{"compound": "amorphous SiO₂ with 4.1 OH/nm²", "system": "reaction O-H* + HfCp2Me2 → O-Hf(C5H5)2Me* + CH4 (HfCp2Me2 = bis(cyclopentadienyl)dimethylhafnium) at a full inhibitor layer of trimethoxy(propyl)silane (bound by Si(nPr)(OMe)3 + H* → SiC5H13O2* + CH4O; 2.8 per nm²), supercell area of 1.45 nm²", "method": "optB88-vdW//r2SCAN+rVV10", "remark": "not checked against measurements; from a constrained structure, not a true saddle; one patch of a glass that a learned potential made; the slab has a lower form", "transition-state energy (relative to the separated reactants) [eV]": 3.94, "activation barrier (from the adsorbed state) [eV]": 4.77, "shift of the transition-state energy by the inhibitor (inhibited less uninhibited surface, each at its best site) [eV]": 4.99}
{"compound": "Ru(101̄5) with adsorbed CH₃C(C)C(CH₃)CHO", "method": "optB88-vdW//rev-vdW-DF2", "remark": "the same calculation in rev-vdW-DF2 missed its lab check", "formation energy (against CH4(g), H2O(g) and H2(g)) [eV]": 3.96}
{"compound": "amorphous InGaZnO4", "system": "In atom (bonded to 6 O; to 5 O without the defect; 3.71 Å from the defect) at an O vacancy (charge +2; the missing O was bonded to 2 Ga and 1 Zn; nearest metals Ga at 2.1 Å, Zn at 2.2 Å, Ga at 2.6 Å, Zn at 3.0 Å and In at 3.2 Å)", "method": "LAK on r2SCAN geometries", "remark": "such values missed their lab check, which had only other elements; a learned potential made the glass", "quadrupole coupling C_Q of ¹¹⁵In [MHz]": 262}
{"compound": "chlorinated monoclinic HfO2(-111), with 2.3 terminal Cl and 6.9 bridging Cl per nm²", "system": "surface O atom (bonded to 4 Hf; 3.1 Å below the surface's top heavy atom; one of 3 alike)", "method": "HSE06 ΔSCF on r2SCAN+rVV10 geometries", "remark": "its lab check passed, but had no case like this", "core-level O 1s binding energy (from the vacuum level, calibrated to one measured line) [eV]": 537.06, "core-level O 1s binding-energy shift (relative to the substrate's own line) [eV]": 0.02}